Calculated properties

MgCu₂Al [P6₃/mmc] by r2SCAN -> average Mg Bader charge 1.59 e, average Cu Bader charge -1.42 e, average Al Bader charge 1.24 e
Mg8Cu2Al4Si7 [Pm] by r2SCAN -> average Mg Bader charge 1.57 e, average Cu Bader charge -1.21 e, average Al Bader charge 1.50 e, average Si Bader charge -2.30 e
BaNiRuO₆ [C2] by r2SCAN+U -> average Ba Bader charge 1.71 e, average Ni Bader charge 1.50 e, average Ru Bader charge 2.34 e, average O Bader charge -0.93 e
NbNiSe3 [P21/m] by r2SCAN+rVV10 -> average Ni Bader charge 0.26 e, average Nb Bader charge 1.62 e, average Se Bader charge -0.63 e
ZnNi₂SbO₆ [R3] by r2SCAN+U -> average Zn Bader charge 1.40 e, average Ni Bader charge 1.41 e, average Sb Bader charge 3.01 e, average O Bader charge -1.20 e
Nb₄SnSiC₂ [P6̄m2] by r2SCAN -> average Nb Bader charge 1.32 e, average Sn Bader charge -0.66 e, average Si Bader charge -0.91 e, average C Bader charge -1.85 e
MgTiRuIr [F4̄3m] by r2SCAN -> average Mg Bader charge 1.60 e, average Ti Bader charge 1.53 e, average Ru Bader charge -1.15 e, average Ir Bader charge -1.98 e
GdCu₆ [Pnma] by r2SCAN -> average Gd Bader charge 1.56 e, average Cu Bader charge -0.26 e